Simulation summary

crystal & symmetry & functional & result & measured \\
\hline
tetragonal ZnSc$_2$Se$_4$ & I-42m & LDA & harmonic mean of the directional hole effective masses 2.061 m0 & - \\
B2 LiHg & - & GGA-PBE & unit-cell parameter a 3.334 angstrom; density ρ 9.296 g/cc; ⟨d$_{NN}$⟩ 2.888 angstrom & a = 3.287 Å (CsCl type) \\